| Formula | Symmetry | Functional | Remark | Result |
|---|---|---|---|---|
| triclinic AgAlSnTeS3 | P1 | LDA | - | harmonic average of the effective mass of holes over crystal directions 1.034 mₑ |
| tetragonal magnesium indium aluminum telluride MgInAlTe4 | I-4 | PBEsol | - | harmonic average of the effective mass of holes over crystal directions 0.278 mₑ; Hill shear modulus 14.88 GPa; isotropic Young's modulus in the Voigt–Reuss–Hill (VRH) scheme 37.75 GPa; elastic stiffness coefficient c11 38.35 GPa; elastic stiffness coefficient c12 20.75 GPa |
| MgZnGeO4 | Imma | WC | doubtful | harmonic average of the effective mass of holes over crystal directions 1.686 mₑ |
| cubic sodium thallium aluminum fluoride NaTl2AlF6 | Fm-3m | mTASK | - | harmonic average of the effective mass of holes over crystal directions 1.297 mₑ |